First-principles data

* hydroxylated Y2O3 (bixbyite) (111), 3.1 bridging OH/nm^2, reaction OH* + aniline → NHPh* + H2O (surface group's replacement), in-plane supercell area 1.94 nm²: transition-state theory on r2SCAN+rVV10 (remark: not checked against measurements; a higher saddle may lie on the way; the product isn't quite the equation's; the products lie above the transition state) log10 k (s⁻¹) for barrier crossing from the adsorbed state, 100 °C 1.8, log10 k (s⁻¹) for barrier crossing from the adsorbed state, 200 °C 4.3, log10 k (s⁻¹) for barrier crossing from the adsorbed state, 300 °C 5.9, log10 k (s⁻¹) for barrier crossing from the adsorbed state, 400 °C 7.0
* hydroxylated m-HfO2(-111) with 2.3 terminal OH and 2.3 μ-OH per nm², etch step *Hf + *OH + HCl(g) → *Hf-Cl + H2O(g) (HCl turning OH into H2O), 1.31 nm² slab cell: transition-state theory on ωB97M-V//r2SCAN+rVV10 (remark: not checked against measurements; a barrierless path may exist; a lower path may exist; the products lie above the transition state) log10 k (k in s⁻¹) at 25 °C, starting from the adsorbed state 10.5, log10 k (k in s⁻¹) at 250 °C, starting from the adsorbed state 11.2, log10 k (k in s⁻¹) at 600 °C, starting from the adsorbed state 11.6
* amorphous SiO2 with 4.1×10¹⁴ OH/cm², reaction O-H* + O-Hf(C5H5)(NMe2)2* → (O)2Hf(C5H5)(NMe2)* + HNMe2 (later ligand exchange; following O-H* + HfCp(NMe2)3 → O-Hf(C5H5)(NMe2)2* + HNMe2; the grafted Hf is bonded to one O of the surface), in-plane supercell area 1.45 nm²: transition-state theory on HSE06-D3(BJ)//r2SCAN+rVV10 (remark: r2SCAN+rVV10 missed its lab check on barriers; one patch of a glass that a learned potential made) log10 of the rate constant in s⁻¹ at 100 °C 8.5, log10 of the rate constant in s⁻¹ at 200 °C 9.4, log10 of the rate constant in s⁻¹ at 300 °C 10.0, log10 of the rate constant in s⁻¹ at 400 °C 10.4
* Si(100)-(2×1):NH2,H (1 NH2 + 1 H per dimer, all NH2 on one side of the row), reaction N-H* + BCl3 → N-BCl2* + HCl (first ligand exchange), A_cell = 1.18 nm²: transition-state theory on HSE06-D3(BJ)//r2SCAN+rVV10 with a ωB97M-V cluster correction (remark: r2SCAN+rVV10 missed its lab check on barriers; the products lie above the transition state) log10 k for the surface reaction of the adsorbed reactant (k in s⁻¹, 100 °C) 7.3, log10 k for the surface reaction of the adsorbed reactant (k in s⁻¹, 200 °C) 8.4, log10 k for the surface reaction of the adsorbed reactant (k in s⁻¹, 300 °C) 9.1, log10 k for the surface reaction of the adsorbed reactant (k in s⁻¹, 400 °C) 9.6
* adsorbate-free AlAs(110), reaction Te (adatom) + As (top layer) → Te (top layer) + As (adatom) (an adatom's exchange into the top layer), in-plane supercell area 1.36 nm²: transition-state theory on r2SCAN+rVV10 (remark: not checked against measurements; a spin crossing wasn't calculated; its electronic state is in doubt) log10 of the rate constant in s⁻¹ at 400 °C 4.2, log10 of the rate constant in s⁻¹ at 550 °C 5.7, log10 of the rate constant in s⁻¹ at 700 °C 6.8
* bare Ru(0001), reaction Et* → CH2=CH2* + H* (ligand's decomposition on a metal; following C2H6 → Et* + H), 1.01 nm² cell: transition-state theory on r2SCAN+rVV10 log10 of the rate constant in s⁻¹ at 100 °C 11.8, log10 of the rate constant in s⁻¹ at 200 °C 12.0, log10 of the rate constant in s⁻¹ at 300 °C 12.2
* clean Si(001)-2×1, strained by −1.5% in its plane, reaction Al (second layer) + Si (top layer) → Al (top layer) + Si (second layer) (direct exchange between the top two layers; the two bonded atoms swap places directly, with no adatom or vacancy to help), 2.29 nm² cell: transition-state theory on r2SCAN+rVV10 (remark: not checked against measurements; the reference surface relaxed to a lower form) log10 of the rate constant in s⁻¹ at 400 °C 3.7, log10 of the rate constant in s⁻¹ at 600 °C 6.0, log10 of the rate constant in s⁻¹ at 800 °C 7.5, log10 of the rate constant in s⁻¹ at 1000 °C 8.4
* clean Si0.5Ge0.5(001)-2×1, reaction SiH4(g) → SiH3* + H* (dissociative adsorption) at the two atoms of one dimer (bare Si and bare Si), 2.46 nm² cell: transition-state theory on rev-vdW-DF2//r2SCAN+rVV10 (remark: r2SCAN+rVV10 missed its lab check on barriers; one random arrangement of the alloy) log10 k (s⁻¹) for barrier crossing from the adsorbed state, 800 °C 10.1, log10 k (s⁻¹) for barrier crossing from the adsorbed state, 1000 °C 10.4
* fivefold-coordinated site on ScF3(100), ligand transfer F* + BCl3 → Cl* + BFCl2, which hands Cl to a top Sc atom (originally bonded to 5 F), 1.62 nm² slab cell: transition-state theory on rev-vdW-DF2//r2SCAN+rVV10 (remark: r2SCAN+rVV10 missed its lab check on barriers; a higher saddle may lie on the way; a lower path may exist; the products lie above the transition state; the saddle covers only a later part of the step) log10 k (k in s⁻¹) at 150 °C, starting from the adsorbed state 10.1, log10 k (k in s⁻¹) at 250 °C, starting from the adsorbed state 10.7, log10 k (k in s⁻¹) at 350 °C, starting from the adsorbed state 11.1
* clean GaSb(110), reaction Mg (adatom) + Ga (top layer) → Mg (top layer) + Ga (adatom) (an adatom's exchange into the top layer), 1.58 nm² cell: transition-state theory on r2SCAN+rVV10 (remark: not checked against measurements) log10 of the rate constant in s⁻¹ at 400 °C 6.5, log10 of the rate constant in s⁻¹ at 550 °C 7.7, log10 of the rate constant in s⁻¹ at 700 °C 8.5
* clean Si(001)-2×1 at an in-plane strain of +3.0%, reaction Ga (second layer) + Si (top layer) → Ga (top layer) + Si (second layer) (direct exchange between the top two layers; the two bonded atoms swap places directly, with no adatom or vacancy to help), in-plane supercell area 2.51 nm²: transition-state theory on rev-vdW-DF2//r2SCAN+rVV10 (remark: not checked against measurements; a bare dimer is flat rather than buckled in some state; a structure isn't fully relaxed; its electronic state is in doubt; on this stretched face a flat dimer may be lower; other bonds change too) log10 of the rate constant in s⁻¹ at 400 °C 2.9, log10 of the rate constant in s⁻¹ at 600 °C 5.3, log10 of the rate constant in s⁻¹ at 800 °C 6.9, log10 of the rate constant in s⁻¹ at 1000 °C 7.9
* otherwise clean Si(001)-(2×1) with one P substituent in the nearest equivalent top site unbonded to the site, reaction GeH3* → GeH2* + H* (decomposition of an adsorbed fragment; the group's H moves to a surface Si atom that is three or more bonds from its site, and its Ge atom bonds to a surface P atom that is two bonds from its site) at the two atoms of one dimer (Si-GeH3 and Si-H), in-plane supercell area 2.36 nm²: transition-state theory on RPBE//r2SCAN+rVV10 (remark: r2SCAN+rVV10 missed its lab check on barriers; a bare dimer is flat rather than buckled in some state; a spin crossing wasn't calculated; a structure isn't fully relaxed; its electronic state is in doubt) log10 of the rate constant in s⁻¹ at 400 °C 6.8, log10 of the rate constant in s⁻¹ at 600 °C 8.1, log10 of the rate constant in s⁻¹ at 800 °C 9.0, log10 of the rate constant in s⁻¹ at 1000 °C 9.6